Co4PtNi8 in #12 by SevenNet-0 (machine-learned potential) -> Hill-averaged shear modulus GH 69.97 GPa, aggregate Young's modulus Y (VRH) 190.9 GPa, Poisson's ratio νH in the Hill approximation 0.364, speed of sound (longitudinal, polycrystalline) 5.669 km s⁻¹, speed of sound (shear waves, polycrystal) 2.622 km s⁻¹, ΘD (elastic) 391.9 K
RbNa2SbO4 in #121, (1 0 0) face, 5.9 Å thick by HSE12s -> calculated VBM–CBM gap 4.6 eV
InSnTe in #166 by PET-OMAD-S+D3(BJ) (machine-learned potential) -> second-order elastic constant C44 12.62 GPa, Poisson's ratio νH in the Hill approximation 0.311
LaCu2InO4 in P-3m1 by hybrid DFT (HSE06) -> lattice parameter a 3.596 Å, c lattice constant 11.44 Å
Bi2STeCl2 in #8 by rev-vdW-DF2 -> V/N 30 A^3/atom
MnFe5Co6 in #12, Pt at the Co position (Pt_{Co}) (next to 6 Fe and 2 Mn), on 1 of 12 sublattice sites by DFT (r2SCAN) -> energy of substitution -0.1 eV
Pd (palladium) in #225, substitutional Zr dopant (Zr_{Pd}), on 1 of 27 sublattice sites by DFT (r2SCAN) -> density of states within about 0.4 eV of the Fermi energy 1.417 states/eV per atom
FePt2Ni8, (100)-oriented film, ≈12-Å-thick layer with the outermost Pt substituted by Pd, indices in the ordered crystal's lattice basis by HSE12s -> net spin moment 1.0 μB per atom
Pd2Se3 in #167, (0001) face, 5.5 Å thick by DFT (r2SCAN) -> mean distance to the closest neighbouring atom 2.424 Å, slab thickness d between the centres of the outermost atoms 2.998 Å, minimum atomic pair distance r_min 2.394 Å
VPdS2 in #187, (11-20) face, 9.2 Å thick by HSEsol (remark: doubtful: it includes the strain energy of another functional's geometry) -> E_surf 1.2 J/m2
LaScC in #59, neutral native Sc interstitial (Sc_{i}), relative to the pure elements, supercell of 36 atoms by MACE-MPA-0 (machine-learned potential) -> defect formation energy 1.3 eV
Hg3ZnSe2Te2 in #160, (11-20) face, 6.6 Å thick by HISS -> calculated minimum direct band gap 1.872 eV